Calculated properties

orthorhombic Na2GeO3 (space group Cmc21), at 5 GPa
functional: PBEsol
theoretical band gap: 3.21 eV

hexagonal titanium arsenide TiAs (space group P63/mmc)
functional: PBE
volume: 17.5 Å³ per atom

orthorhombic Ta2IrCo5 intermetallic (space group Amm2), -3.6% biaxial strain in the (010) plane
functional: PBEsol
lattice constant a: 4.014 Å
lattice constant b: 5.419 Å
lattice constant c: 8.627 Å
density: 15.02 g/cm³
mean distance to the nearest neighbour: 2.455 Å
shortest distance from Ta to its first shell of neighbours: 2.460 Å

Ni3Sn-type Al3La (space group P63/mmc)
functional: PET-MAD-S 1.6 (machine-learned potential)
volume: 22.5 Å³ per atom